[DFT (r2SCAN)] HfCrCuS4 in P21/m, No. 11: magnetic moment = 0.41 μ_B/atom
[r2SCAN+rVV10] RhAg6Br12 in R-3, No. 148: magnetic moment = 0.00 μ_B/atom